Calculated properties

rev-vdW-DF2 run on surface reaction CCCCC_ads → CCCC_ads + C_ads on Si-terminated MoSi₂(112) in the tetragonal phase (remark: the surface itself rearranges) finished: breaking C–C bond length in the transition state = 2.33 Å, ν‡ (magnitude of the imaginary frequency, fixed slab) = 395 cm^-1, net charge on the adsorbate at the saddle point (Bader partitioning) = -5.58 e, ΔE_ZPE‡ for the forward reaction = -0.09 eV